Simulation summary

r2SCAN+rVV10 shifted to the HSE06 gap predicts that MoMgTeO₆ (P2₁2₁2) has a refractive index in the long-wavelength limit of 2.12, an electronic contribution to the dielectric constant of 4.49, a refractive index at a wavelength of 589 nm of 2.19, a Δn(λ → ∞) of 0.214, a double refraction for 589 nm light of 0.249 and a constringence of 22. r2SCAN shifted to the HSE06 gap predicts that CuYBaS₃ (P2₁/m) has a refractive index in the long-wavelength limit of 2.36, an electronic contribution to the dielectric constant of 5.57, a refractive index at a wavelength of 589 nm of 2.51, a Δn(λ → ∞) of 0.091, a double refraction for 589 nm light of 0.140 and an E_onset (direct absorption, α = 1/μm) of 2.52 eV. r2SCAN shifted to the HSE06 gap gives CuSbS2 (C2/c) a refractive index in the long-wavelength limit of 3.14, an electronic contribution to the dielectric constant of 9.86, a refractive index at a wavelength of 589 nm of 4.11, a Δn(λ → ∞) of 0.432, a double refraction for 589 nm light of 1.278 and an E_onset (direct absorption, α = 1/μm) of 2.00 eV. r2SCAN shifted to the HSE06 gap predicts that Li₆NICl₂ (C2/m) has a refractive index in the long-wavelength limit of 1.80, an electronic contribution to the dielectric constant of 3.26, a refractive index at a wavelength of 589 nm of 1.86, a Δn(λ → ∞) of 0.049, a double refraction for 589 nm light of 0.057 and a constringence of 20. r2SCAN shifted to the HSE06 gap gives HgAg₂F₄ (Imma) a refractive index in the long-wavelength limit of 1.78, an electronic contribution to the dielectric constant of 3.16, a refractive index at a wavelength of 589 nm of 1.89, a Δn(λ → ∞) of 0.075, a double refraction for 589 nm light of 0.112 and an E_onset (direct absorption, α = 1/μm) of 2.29 eV. r2SCAN shifted to the HSE06 gap gives Sr2As2S5 (Pca21) a refractive index in the long-wavelength limit of 2.58, an electronic contribution to the dielectric constant of 6.65, a refractive index at a wavelength of 589 nm of 3.00, a Δn(λ → ∞) of 0.072, a double refraction for 589 nm light of 0.320 and an E_onset (direct absorption, α = 1/μm) of 2.05 eV. r2SCAN shifted to the HSE06 gap predicts that IrSrBa₂O₆ (Fm-3m) has a refractive index in the long-wavelength limit of 2.29, an electronic contribution to the dielectric constant of 5.23, a refractive index at a wavelength of 589 nm of 2.65, an E_onset (direct absorption, α = 1/μm) of 2.33 eV, a computed absorption onset relative to the band gap of 0.55 eV and an E_onset (direct absorption, α = 10/μm) of 2.42 eV. r2SCAN shifted to the HSE06 gap predicts that Si (Cmcm) has a refractive index in the long-wavelength limit of 3.09, an electronic contribution to the dielectric constant of 9.55, a refractive index at a wavelength of 589 nm of 3.53, a Δn(λ → ∞) of 0.023, a double refraction for 589 nm light of 0.051 and an E_onset (direct absorption, α = 1/μm) of 2.22 eV. Measurements on Si (Fd-3m) find a refractive index of 3.49 (median index) and an electronic permittivity of 12 (rounded value). r2SCAN+rVV10 shifted to the HSE06 gap predicts that Al₂CdI₈ (C2/m) has a refractive index in the long-wavelength limit of 2.05, an electronic contribution to the dielectric constant of 4.19, a refractive index at a wavelength of 589 nm of 2.13, a Δn(λ → ∞) of 0.071, a double refraction for 589 nm light of 0.084 and a constringence of 17. r2SCAN shifted to the HSE06 gap gives RuAcNaH₆ (P3m1) a refractive index in the long-wavelength limit of 2.25, an electronic contribution to the dielectric constant of 5.05, a refractive index at a wavelength of 589 nm of 2.35, a Δn(λ → ∞) of 0.097, a double refraction for 589 nm light of 0.114 and an E_onset (direct absorption, α = 1/μm) of 3.07 eV. r2SCAN+U shifted to the HSE06 gap gives Co₃NiCa₄Si₈O₂₄ (P1) a refractive index in the long-wavelength limit of 1.72, an electronic contribution to the dielectric constant of 2.96, a refractive index at a wavelength of 589 nm of 1.74, a Δn(λ → ∞) of 0.032, a double refraction for 589 nm light of 0.034 and a constringence of 63. r2SCAN shifted to the HSE06 gap predicts that HfK₂TeO₆ (Fm-3m) has a refractive index in the long-wavelength limit of 1.89, an electronic contribution to the dielectric constant of 3.58, a refractive index at a wavelength of 589 nm of 1.92, a constringence of 44, an E_onset (direct absorption, α = 1/μm) of 5.57 eV and a computed absorption onset relative to the band gap of 1.20 eV. r2SCAN shifted to the HSE06 gap predicts that MgCaS₂ (P4/mmm) has a refractive index in the long-wavelength limit of 2.23, an electronic contribution to the dielectric constant of 4.98, a refractive index at a wavelength of 589 nm of 2.33, a Δn(λ → ∞) of 0.002, a double refraction for 589 nm light of 0.005 and a constringence of 18. r2SCAN shifted to the HSE06 gap predicts that MnK₂H₉ (P-62m) has a refractive index in the long-wavelength limit of 1.71, an electronic contribution to the dielectric constant of 2.91, a refractive index at a wavelength of 589 nm of 1.74, a Δn(λ → ∞) of 0.000, a double refraction for 589 nm light of 0.001 and a constringence of 34. r2SCAN shifted to the HSE06 gap gives spinel ZnY₂S₄ a refractive index in the long-wavelength limit of 2.38, an electronic contribution to the dielectric constant of 5.65, a refractive index at a wavelength of 589 nm of 2.52, an E_onset (direct absorption, α = 1/μm) of 3.03 eV, a computed absorption onset relative to the band gap of 1.38 eV and an E_onset (direct absorption, α = 10/μm) of 3.58 eV. r2SCAN+rVV10 shifted to the HSE06 gap predicts that C7H6N2S (P21/m) has a refractive index in the long-wavelength limit of 1.92, an electronic contribution to the dielectric constant of 3.68, a refractive index at a wavelength of 589 nm of 2.00, a Δn(λ → ∞) of 0.672, a double refraction for 589 nm light of 0.797 and a constringence of 15.